{"formula": "In2YAlN4", "sg": "P1", "xc": "HSEsol", "calculated band gap E_g [eV]": 1.98}
{"formula": "ordered WS1.75Te0.25", "sg": "P3m1", "case": "+3% [11-20] uniaxial strain", "xc": "LDA", "remark": "doubtful: the gap is so narrow that the bands may be crossed or inverted", "calculated band gap E_g [eV]": 0.02}